Calculated properties

[DD-r2SCAN] Si2N2O [Cmc21], As migration by the interstitial mechanism, path: the lowest for long-range travel along one line, charge +1 (remark: a change of spin could lower the barrier; not checked against measurements): migration energy barrier = 0.58 eV
[r2SCAN+rVV10] bare Mo(110), C atom (bonded to N and 3 C; one of 2 alike) of intact adsorbed W(NtBu)2(NMe2)2, coverage 0.65 per nm² (remark: partly dissociated, with a bond stretched by over 18%; at best metastable, as a reacted form is lower): C–N bond length = 1.48 Å, shortest C–C bond length = 1.53 Å, largest bonded C–C distance = 1.54 Å, vertical offset Δz from the highest non-H atom of the pre-adsorption surface = 3.3 Å
[r2SCAN+rVV10] unpassivated Cu(110) surface, reaction H2 → H* + H* (dissociative adsorption), in-plane supercell area 1.08 nm² (remark: not checked against measurements): adsorption energy of the reactant before it reacts (negative values mean binding) = -0.17 eV, reaction energy with the separated reactants as the zero of energy, to the product = -0.62 eV
[HSE06 (partly with r2SCAN force constants) + T-matrix and Boltzmann transport] α-germanium, substitutional iodine dopant, 1×10²⁰ cm⁻³ of defects in the +1 charge state, neglecting phonon-carrier scattering (remark: the same calculation in r2SCAN missed its lab check on dopants that give free carriers; rough, as its electronic state depends on the k-points; the force constants are rough): lattice thermal conductivity κ_L at 300 K in the mass-only approximation for defect scattering = 56.3 W m⁻¹ K⁻¹, κ_lat at 300 K with the defect modeled as a pure force-constant perturbation = 30.4 W m⁻¹ K⁻¹